| Formula | Space group | Functional | Mean Bader basin volume (Sc) [Å³] | Mean Bader basin volume (Hf) [Å³] |
|---|---|---|---|---|
| Hf3Sc | Pmm2 | r²SCAN | 13.2 | 25.8 |